Computed values

Ca₃Pd₄Al₄ (I4̄2m, No. 121), neutral Pd vacancy defect, 33-atom cell by HSE06 → electronic DOS in a window of about ±0.4 eV centered on the Fermi energy 0.384 states/eV per atom
(010)-oriented BaAs₃ surface (P2₁/c, No. 14), 7.8 Å film by rev-vdW-DF2 (remark: doubtful: it includes the strain energy of another functional's geometry) → γ_surf 0.55 J/m2
ordered Ta₀.₅Nb₀.₅Rh₃Co₃Al (Imm2, No. 44) by r2SCAN → cell volume per atom 12.8 Å³ per atom
In3AlSb4 (P-1), neutral H interstitial, 32-atom cell, from the pure elements by r²SCAN+SOC (remark: doubtful: it includes the strain energy of another functional's geometry) → defect formation energy 0.81 eV
VW2TaS8 (P3m1), neutral S vacancy (site 2 of 8), 36-atom cell, from the pure elements by r²SCAN+D3(BJ) (remark: doubtful) → defect formation energy 1.65 eV
Cs2KI3 (P-3m1) by r2SCAN → cell volume per atom 53.9 Å³ per atom
(001)-oriented Mo₂VO₆ surface (P4₂/mnm, No. 136), 16.6 Å film by AM05 (remark: doubtful: it includes the strain energy of another functional's geometry) → γ_surf 1.46 J/m2
(101)-oriented ordered IrIn₀.₂Ga₀.₈ surface (P4/mmm, No. 123), 11.8 Å film by HSE06 (remark: doubtful) → electronic DOS in a window of about ±0.2 eV centered on the Fermi energy 0.267 states/eV per atom
(101̄0)-oriented BaZrNb₂O₈ surface (P3̄m1, No. 164), 5.1 Å film by HSE06 → calculated E_gap 2.56 eV
B₃N₂As (I4̄m2, No. 119), neutral B vacancy defect (next to 4 N), 30-atom cell by HSE06 → calculated largest eigenvalue gap in the neighborhood of the Fermi level 1.192 eV, calculated electronic gap between occupied and empty levels 0.000 eV
Zr2CoSi2 (C2/m) by HSE06 (remark: doubtful: it includes the strain energy of another functional's geometry) → formation enthalpy -0.85 eV atom⁻¹
Ca2PbBr6, sheet by PBEsol → ionization potential 6.99 eV